First-principles data

[Stillinger-Weber (force field)] ordered Cd0.5Hg0.5Te (P3m1), 1/1 superlattice: compression modulus = 42 GPa
[PET-OMat-S (machine-learned potential)] Cu2GeSTe2 (Imm2): compression modulus = 55 GPa
[DFT (PBEsol)] TiCo2Al2 (R3m): formation enthalpy = -0.2 eV/atom
[revM11] magnesium metastannate (Cmcm): strong-absorption onset (α = 10 μm⁻¹) = 10.29 eV, R(589 nm) = 5.565 %, refractive index at 589 nm = 1.617, absorption index k at 589 nm = 0.000, refractive index at 193 nm = 1.695, absorption index k at 193 nm = 0.000